Computed values

Q: What does DD-r2SCAN give for the gallium-hydrogen pair (Ga$_{Al}$–H$_{i}$) in alpha-Al$_2$O$_3$ (R$\bar{3}$c, rhombohedral) (N↑ − N↓ equivalent to 1 μB at q = -2 and 0 μB at q = -3, higher-lying local minimum at q = -2) (remark: it has rearranged away from the named sites; the pair isn't bound at some charges; such barriers missed their lab check, and real ones can be far lower)?
A: The classical electron capture barrier at charge -2 from the configuration coordinate diagram is 0.01 eV and the Marcus-theory energy barrier to electron capture, initial charge -2 is 0.01 eV.

Q: What does DD-r2SCAN give for the carbon-antimony pair (C$_{Si}$–Sb$_{Si}$) in Si (spin magnetic moments of 1 and 0 μB in charge states 0 and -1, respectively) (remark: from an extrapolated curve; such barriers missed their lab check, and real ones can be far lower)?
A: The classical hole capture barrier at charge -1 from the configuration coordinate diagram is 1.53 eV.

Q: What does r2SCAN give for substitutional zinc on the hafnium site in ordered Hf$_{0.5}$Zr$_{0.5}$O$_2$ (Pc, monoclinic) (spin magnetic moments of 1 and 0 μB in charge states -1 and -2, respectively) (remark: one charge is never the lowest (negative U); the host also self-traps holes; from an extrapolated curve; such barriers missed their lab check, and real ones can be far lower)?
A: The classical hole capture barrier at charge -2 from the configuration coordinate diagram is 0.04 eV and the Marcus activation energy for hole capture by the defect in charge state -2 is 0.07 eV.

Task: estimate the r2SCAN result for B on Ge's site next to N on Ge's site in diamond-cubic Ge (Fd-3m) (net spin 2 μB at charge -2 and 1 μB at charge -3) (remark: one charge is never the lowest (negative U); the spin is unsure; a lower electronic state was found; it has rearranged away from the named sites; the pair isn't bound at some charges; one charge would lose its carrier to a band; such barriers missed their lab check, and real ones can be far lower).
Answer: classical electron capture barrier at charge -2 from the configuration coordinate diagram 0.03 eV